DFT results

Calculations on a Zn atom (neighbours O at 1.90, 1.94, 1.99 and 2.33 Å; H at 1.81 Å; nearest metal Zn at 2.78 Å; 1.81 Å from the defect) at interstitial H (charge 0; as H on metal; nearest metals Zn at 1.8 Å, Zn at 2.1 Å, In at 2.6 Å, Zn at 2.8 Å and In at 3.1 Å) in InGaZnO4 quenched into the amorphous state at 3 K ps⁻¹ with LAK on r²SCAN geometries (remark: a learned potential made the glass; the structure isn't a minimum in HSE06; this form is never the stable one in HSE06) yield an integrated s spin density within the atom's PAW sphere of -0.008 electrons, a p-orbital spin population in the atom's PAW sphere of 0.018 electrons and a d-projected spin population within the atomic PAW sphere of 0.056 electrons.